DFT results

When vacancy-compensated Sr-doped ZrO₂ in the antipolar Pbca structure, 3.12% Sr on cation sites, 1.56% V_O on O sites (clamped to the polar phase's (001) plane at 0% biaxial strain, in its own lowest orientation, one quasi-random Zr31SrO63 cell) is calculated with r²SCAN+rVV10, the average QTAIM atomic charge of Sr is 1.60 e, the average QTAIM atomic charge of Zr is 2.69 e and the average QTAIM atomic charge of O is -1.35 e.